First-principles data

r2SCAN+U, at the excited state's structure gives calcium silicon nitride in I-42d a depth of the Eu²⁺ 5d level below the conduction band minimum of 1.15 eV.
r2SCAN+U, at the excited state's structure predicts that KMgP in P4/nmm has a depth of the Eu²⁺ 5d level below the conduction band minimum of 0.92 eV.